Formula; Symmetry; Case; Method; Surface energy γ [J/m²]
(11-21) Er3CuAl3Si2 surface; P-62m, no. 189; -; DFT (r2SCAN); 1.35
(10-10) LiAgTiF6 surface; P321, no. 150; -; DFT (r2SCAN); 0.30
VSe2I2; C2/m; (22-1) surface; r2SCAN+D4; 0.18
(100) Ca2Ga2GeO7 surface; P21, no. 4; -; r2SCAN+rVV10; 1.18
(11-24) BaPdZn surface; P63/mmc, no. 194; -; DFT (r2SCAN); 0.65
(301) SnIBr surface; Pnma, no. 62; -; r2SCAN+rVV10; 0.18
(103) CaNiAs surface; I41md, no. 109; without spin polarization; DFT (r2SCAN); 1.16
(010) Rb3(SH)S surface; P21/c, no. 14; -; r2SCAN+rVV10; 0.25